Calculated properties

C at the coincidence-site interface joining Cu(001) to TiN(001) (solute replacing Cu, d = 1.1 Å from the interface plane, solute density 1/0.83 nm⁻², coincidence cell 13:9, twist 33.7°, ε(TiN) = 1.5%, 1.5%) was studied in r2SCAN (remark: not checked against measurements; an idealized interface, with no sites tried inside the TiN), where its E_seg relative to an interstitial site in bulk Cu (negative if bound) equals -0.98 eV. Within r2SCAN, B at the Σ5 (210)[001] symmetric tilt grain boundary in fcc Cu (substituting for Cu 2.6 Å from the boundary plane, one solute atom per 0.86 nm²) (remark: this method missed its lab check) is found to have an E_seg relative to an interstitial site in bulk Cu (negative if bound) of -0.80 eV. O dopant at the coincident-lattice interphase boundary between Cu(111) and body-centred cubic Ta(110) (solute coverage 1 atom per 0.78 nm², 14:10 coincidence cell, 10.2° rotation, Ta strained 3.1% and -2.7%) was studied in r2SCAN (remark: not checked against measurements; an idealized interface, with no sites tried inside the Ta), where its ΔE_seg for the lowest-energy segregation site, bulk Cu interstitial reference (negative = attractive) equals -4.23 eV. C at the Cu(111)/α-quartz SiO2(0001) coincidence interface with O-terminated SiO2 (most stable interstitial configuration, interfacial area of 0.66 nm² per solute, 4:1 surface-cell matching, rotated 0°, strains of 2.8% and 2.8% applied to SiO2) was studied in r2SCAN (remark: not checked against measurements; an idealized interface, with no sites tried inside the SiO2; a lower, rearranged form isn't counted), where its E_seg relative to an interstitial site in bulk Cu (negative if bound) equals -0.39 eV. Within RPBE, interfacial H in the Cu(111)/N-TaN(0001) coincidence interface (N-terminated TaN, WC structure type) (Γ = 1/0.66 atoms/nm², 4:3 interface supercell, twisted by 30°, TaN lattice strained -0.6% and -0.6%) (remark: not checked against measurements; an idealized interface, with no sites tried inside the TaN) is found to have a ΔE_seg for the lowest-energy segregation site, bulk Cu interstitial reference (negative = attractive) of 0.04 eV. Within rev-vdW-DF2, interfacial B in the Cu(111)/two-layer graphene coincidence supercell (0.66 nm² per solute atom, 12:13 coincidence of surface unit cells, 16.1° in-plane rotation, strain in graphene of -1.5% and -1.5%) (remark: not checked against measurements; an idealized interface, with no sites tried inside the graphene) is found to have a ΔE_seg for the lowest-energy segregation site, bulk Cu interstitial reference (negative = attractive) of -0.36 eV. Within RPBE, H at the coincidence interface of Cu(111) with Ru(0001) (one solute atom per 0.72 nm², matched at 13:12 surface cells, rotated by 16.1°, Ru strained by -2.7% and -2.7%) (remark: not checked against measurements; an idealized interface, with no sites tried inside the Ru) is found to have a ΔE_seg for the lowest-energy segregation site, bulk Cu interstitial reference (negative = attractive) of -0.40 eV. O at the coincidence interface of Cu(111) with O-terminated α-Al2O3(0001) (most stable interstitial configuration, interfacial area of 0.72 nm² per solute, 13:4 surface-cell matching, rotated 13.9°, strains of -4.2% and -4.2% applied to Al2O3) was studied in r2SCAN (remark: not checked against measurements; an idealized interface, with no sites tried inside the Al2O3; the host has moments that may be an artifact), where its E_seg relative to an interstitial site in bulk Cu (negative if bound) equals -1.32 eV.